[DFT (PBE)] Co1 Cr1 O6 Sc2 (No. 146): highest magnetic moment on any atom = 2.18 Bohr magnetons, Js = 0.34 T, FM stabilisation energy against the most favourable competing order = 9 meV per magnetic atom
[DFT (r2SCAN)] LiMgAlH6 (P21): calculated density = 1.33 g/cm^3, energy relative to the most stable decomposition products = 25 meV atom⁻¹, cohesive energy = 2.55 eV/atom
[r²SCAN+rVV10] Cs1 Hg3 Pt1 (No. 221): calculated density = 10.23 g/cm^3, energy relative to the most stable decomposition products = -60 meV atom⁻¹, cohesive energy = 2.15 eV/atom, total DOS at the Fermi energy = 0.32 per eV per atom
[DFT (PBEsol)] BaBi2O4 (C2/m): magnetic moment per atom = 0.0 μB/atom
[hybrid DFT (HSE06)] K2PtSb2 (Cmcm): calculated E_gap = 0.0 eV
[DFT (r2SCAN)] cesium tantalate (CsTaO3) (No. 12): V/N = 18 A^3/atom
[r²SCAN+rVV10] As1 Bi1 Fr2 Sr2 (No. 51): calculated density = 5.47 g/cm^3, energy relative to the most stable decomposition products = 10 meV atom⁻¹
[DFT (PBE)] triuranium disilicide (U3Si2) (No. 55): V/N = 19 A^3/atom
[DFT (r2SCAN)] Ba2 H5 O10 P3 (No. 1): calculated density = 3.31 g/cm^3, energy relative to the most stable decomposition products = 25 meV atom⁻¹, cohesive energy = 4.84 eV/atom
[r²SCAN+U] Mg2 Ni3 O8 (No. 12), NM calculation: calculated minimum vertical gap between the valence and conduction bands = 1.49 eV
[DFT (r2SCAN)] Al5 Rh1 Y3 (No. 189): V/N = 21 A^3/atom
[DFT (r2SCAN)] beta-NaFeO2-type magnesium tin nitride: calculated density = 5.10 g/cm^3, energy relative to the most stable decomposition products = -111 meV atom⁻¹, cohesive energy = 4.14 eV/atom